First-principles data

According to MACE-MPA-0 (machine-learned potential), tetragonal GeTe$_2$ (space group I$\bar{4}$2d) (remark: doubtful: it relaxed to a cell whose proportions differ from the given one's by over 8%) has a modulus of rigidity (Hill average) of 5.58 GPa, a Young's modulus (Voigt–Reuss–Hill average) of 14.90 GPa, a c$_{11}$ of 20.94 GPa, a c$_{12}$ of 8.22 GPa, a c$_{13}$ of 15.45 GPa and a c$_{33}$ of 21.16 GPa.

At the LDA level, cubic NaSr$_2$O$_6$I (space group Fm$\bar{3}$m) shows a modulus of rigidity (Hill average) of 62.36 GPa, a Young's modulus (Voigt–Reuss–Hill average) of 156.3 GPa, a c$_{11}$ of 217.0 GPa, a c$_{12}$ of 49.90 GPa, a c$_{44}$ of 51.19 GPa and an isotropic Poisson ratio (VRH) of 0.253.